Within r2SCAN+rVV10, the reaction O-GaMe2* + NH3 → O-GaMe(NH2)* + CH4 (co-reactant's ligand exchange; following O-H* + GaMe3 → O-GaMe2* + CH4; the grafted Ga is bonded to one O and one OH of the surface) on SiO2(101) surface (α-cristobalite) bearing 4.9 OH/nm² as single silanols (1.63 nm² cell) (remark: this method missed its lab check on barriers) is found to have an activation barrier (from the adsorbed state) of 1.27 eV, a transition-state energy (relative to the separated reactants) of 0.25 eV and a reverse barrier (from the adsorbed products) of 0.75 eV.

The reaction Hf(NEtMe)4 → Hf(NEtMe)3* + NEtMe* (Hf(NEtMe)4 = tetrakis(ethylmethylamido)hafnium) on (0001)-oriented Ru with a (2×2) superstructure of hcp-bound O (one O per four surface Ru atoms) (1.01 nm² cell) was studied in RPBE//r2SCAN+rVV10 (remark: r2SCAN+rVV10 missed its lab check on barriers; crowded by its periodic images), where its activation barrier (from the adsorbed state) equals 0.20 eV and its transition-state energy (relative to the separated reactants) equals 1.62 eV.

The reaction MoO2Cl2 → MoO2Cl* + Cl* (dissociative adsorption) on bare hexagonal La2O3(0001) (1.20 nm² cell) was studied in ωB97M-V//r2SCAN+rVV10 (remark: r2SCAN+rVV10 missed its lab check on barriers; a higher saddle may lie on the way; a lower path may exist; the saddle covers only a later part of the step), where its activation barrier (from the adsorbed state) equals 0.55 eV, its transition-state energy (relative to the separated reactants) equals -1.97 eV, its reverse barrier equals 1.12 eV and its overall barrier (largest rise from any state to a later one) equals 0.55 eV.

Within RPBE//r2SCAN+rVV10, the etch step (*Si)SiCl3 + HCl(g) → *SiH + SiCl4(g) (HCl breaking the last Si-Si back bond; once the site has reacted with 2 HCl) on Si0.5Ge0.5(100) (2×1) reconstruction with one Cl on each atom of the dimers (1.22 nm² cell) (remark: r2SCAN+rVV10 missed its lab check on barriers; a higher saddle may lie on the way; a lower path may exist; includes the strain of a crowded layer; one random arrangement of the alloy) is found to have an activation barrier (from the adsorbed state) of 2.22 eV, a transition-state energy (relative to the separated reactants) of 2.30 eV, a reverse barrier (from the adsorbed products) of 4.71 eV and an overall barrier (largest rise from any state to a later one, desorption included) of 2.30 eV.

The reaction HfCl3* → HfCl2* + Cl* (further dissociation; following HfCl4 → HfCl3* + Cl*; the grafted Hf is bonded to three N of the surface) on bare β-Si3N4(0001) (1.50 nm² cell) was studied in RPBE//r2SCAN+rVV10 (remark: not checked against measurements), where its activation barrier equals 0.82 eV and its reverse barrier equals 0.16 eV.

Within optB88-vdW//r2SCAN+rVV10, the reaction AcOH → OAc* + H* (by O-H scission; AcOH = acetic acid) on bare W(110) surface (1.13 nm² cell) (remark: r2SCAN+rVV10 missed its lab check on barriers; the adsorbed molecule has a nearly broken bond) is found to have an activation barrier (from the adsorbed state) of 0.86 eV.

Within r2SCAN+rVV10, the reaction O-H* + O-Zr(C5H5)(NMe2)2* → (O)2Zr(C5H5)(NMe2)* + HNMe2 (later ligand exchange; following O-H* + ZrCp(NMe2)3 → O-Zr(C5H5)(NMe2)2* + HNMe2; the grafted Zr is bonded to two O of the surface) on a-InGaZnO4 surface, OH coverage 6.9 nm⁻² (1.16 nm² cell) (remark: this method missed its lab check on barriers; a higher saddle may lie on the way; may be largely strain; one patch of a glass that a learned potential made) is found to have an activation barrier of 0.74 eV, a reverse barrier (from the adsorbed products) of 0.61 eV and an overall barrier (largest rise from any state to a later one, desorption included) of 1.56 eV.

Within RPBE//r2SCAN+rVV10, the reaction HfCp(NMe2)3 → Hf(C5H5)(NMe2)2* + NMe2* (HfCp(NMe2)3 = (cyclopentadienyl)tris(dimethylamido)hafnium) on bare Cu(111) surface (0.88 nm² cell) (remark: r2SCAN+rVV10 missed its lab check on barriers; crowded by its periodic images) is found to have an activation barrier (from the adsorbed state) of 0.64 eV and a transition-state energy (relative to the separated reactants) of 2.83 eV.

The etch step (*Si)GeBr3 + Br(g) → *Si• + GeBr4(g) (Br• breaking the last Ge-Si back bond, from the Ge side) on Si(111), with one H on each top Si atom (1.15 nm² cell) was studied in HSE06-D3(BJ)//r2SCAN+rVV10 with a ωB97M-V cluster correction (remark: r2SCAN+rVV10 missed its lab check on barriers; a barrierless path may exist; semilocal DFT tends to lower or remove radicals' barriers; the saddle covers only a later part of the step), where its activation barrier (from the adsorbed state) equals 0.55 eV and its overall barrier (largest rise from any state to a later one, desorption included) equals 0.55 eV.

Within HSE06-D3(BJ)//r2SCAN+rVV10, the ligand transfer F* + TiCl4 → Cl* + TiFCl3, which hands Cl to a top Hf atom (originally bonded to 6 F) on HfF4(100) (1.52 nm² cell) (remark: r2SCAN+rVV10 missed its lab check on barriers; a higher saddle may lie on the way; a lower path may exist; the saddle may be that of another motion) is found to have an activation barrier (from the adsorbed state) of 0.41 eV, a transition-state energy (relative to the separated reactants) of -0.57 eV, a reverse barrier (from the adsorbed products) of 0.06 eV and an overall barrier (largest rise from any state to a later one, desorption included) of 0.98 eV.

Within ωB97M-V//r2SCAN+rVV10, the reaction Ge-H* + SiH2Cl2 → Ge-SiH2Cl* + HCl on H-terminated Ge(100)-(2×1), one H per surface dimer atom (1.28 nm² cell) (remark: r2SCAN+rVV10 missed its lab check on barriers) is found to have an activation barrier (from the adsorbed state) of 1.97 eV and a transition-state energy (relative to the separated reactants) of 1.56 eV.

The reaction Ru(EtCp)2 → C14H17Ru* + H* (by C-H scission, on the surface's metal atoms; Ru(EtCp)2 = bis(ethylcyclopentadienyl)ruthenium) at a full inhibitor layer of N,N-dimethylaniline (bound by PhNMe2 → C8H10N* + ½ H2; 2.2 per nm²) on bare TiN(100) (1.78 nm² cell) was studied in r2SCAN+rVV10 (remark: not checked against measurements; a higher saddle may lie on the way; its electronic state is in doubt), where its activation barrier (from the adsorbed state) equals 3.09 eV.

Within RPBE//r2SCAN+rVV10, the etch step *AlCl2 + *Cl → AlCl3(g) (the Al is an adatom, and takes Cl from the terrace) on NiAl(110) with 4.3 Cl per nm² on its terrace (0.92 nm² cell) (remark: not checked against measurements) is found to have an activation barrier of 0.21 eV, a reverse barrier (from the adsorbed products) of 0.35 eV and an overall barrier (largest rise from any state to a later one, desorption included) of 0.63 eV.

The reaction Cl* + H* → HCl(g) (recombinative desorption) at two bonded surface atoms (Ga-Cl and N-H) on otherwise bare GaN(10-10) (1.32 nm² cell) was studied in RPBE//r2SCAN+rVV10 (remark: r2SCAN+rVV10 missed its lab check on barriers; no saddle was found), where its activation barrier equals 2.52 eV.

Within PBE0-D3(BJ) on r2SCAN+rVV10 geometries, the reaction Si-N + H2O → Si-OH + H-N of one molecule with one Si-N bond in a-Si2N2O (mean over 3 typical bonds) (remark: barely checked against measurements; a learned potential made the glass; probably about 0.2 eV too low, to judge by coupled cluster on molecules; at some sites the attacked bond doesn't fully break; at some sites it includes the molecule's move from another atom, where it may react more easily) is found to have an activation barrier (from the molecule's lowest state beside the bond) of 2.33 eV.

The reaction O-H* + Hf(MeCp)2Me2 → O-Hf(MeCp)2Me* + CH4 (Hf(MeCp)2Me2 = dimethylbis(methylcyclopentadienyl)hafnium) at a full inhibitor layer of bis(dimethylamino)dimethylsilane (bound by SiMe2(NMe2)2 + H* → SiC4H12N* + C2H7N; 1.7 per nm²) on amorphous HfO2 with 6.7×10¹⁴ OH/cm² (1.19 nm² cell) was studied in optB88-vdW//r2SCAN+rVV10 (remark: not checked against measurements; crowded by its periodic images; one patch of a glass that a learned potential made), where its activation barrier (from the adsorbed state) equals 1.80 eV.